Q: What does transition-state theory with Eckart tunneling on ωB97M-V//ωB97X-D3(BJ) give for the gas-phase reaction Hf(MeCp)2(CH3)2 + cyclo[NHSiH2NHSiH2] → Hf(cyclo[NSiH2NHSiH2])(MeCp)(CH3)2 + MeCpH (second reactant: a molecular model of a silazane ring of two Si; surface modeled: silicon nitride; MeCpH: 1-methylcyclopentadiene) (remark: not checked against measurements; a structure keeps a stray imaginary mode)?
A: The log10 of the fraction of collisions leading to reaction at 100 °C (high-pressure limit) is -23.1, the log10 of the fraction of collisions leading to reaction at 200 °C (high-pressure limit) is -19.6, the log10 of the fraction of collisions leading to reaction at 300 °C (high-pressure limit) is -17.3 and the log10 of the fraction of collisions leading to reaction at 400 °C (high-pressure limit) is -15.6.